Compound, Space group, Case, Theory, Remark, Density of states within about 0.2 eV of the Fermi level [states/eV per atom]
InMg5, No. 189, "(10-10) slab, 14.4 Å thick film", DFT (r2SCAN), doubtful, 0.475
ScSn3, No. 194, "(0001) slab, 5.6 Å thick film", vdW-DF-cx, doubtful, 0.548
In, P63/mmc, "(0001) surface, 8.3 Å film", DFT (PBE), -, 0.572
ullmannite nickel antimony sulfide, -, "(001) slab, 5.9 Å thick film", DFT (LDA), -, 0.639